Relaxed structures from a DFT study of the gas-phase oxidative addition PtCl2(CO) + GeH4 → PtH(GeH3)Cl2(CO)

They can include metastable forms and fragments. Learned potentials proposed many of the starting structures.

A free molecule (1 C, 2 Cl, 1 Ge, 4 H, 1 O and 1 Pt atoms, singlet), relaxed in ωB97X-D3(BJ):
10
pbc="F F F"
Pt 0.728 0.455 -0.558
C -0.277 -0.199 -2.025
O -0.868 -0.6 -2.901
Cl 1.94 1.212 1.218
Cl 2.631 -0.069 -1.76
Ge -0.733 -0.341 1.265
H -2.034 -0.843 0.619
H -1.014 0.674 2.367
H 0.148 -1.504 1.717
H -0.521 1.214 0.057

An intermediate (1 C, 2 Cl, 1 Ge, 4 H, 1 O and 1 Pt atoms, singlet), relaxed in ωB97X-D3(BJ):
10
pbc="F F F"
Pt -0.526 -0.313 0.637
C -2.331 0.007 1.247
O -3.384 0.194 1.603
Cl -1.235 -1.932 -0.828
Cl 0.308 1.305 2.036
Ge 1.387 0.245 -1.023
H 1.738 -0.888 -1.983
H 1.04 -0.776 0.315
H 2.6 0.913 -0.385
H 0.402 1.244 -1.619
